At the LDA+SOC level, the (111) cubic RhIn2 surface in Fm-3m (slab thickness = 10.9 Å) shows a density of states within about 0.2 eV of the Fermi level of 0.565 states/eV per atom.
At the optB88-vdW level, WMo6 in I4/mmm shows a density of states within about 0.2 eV of the Fermi level of 0.627 states/eV per atom.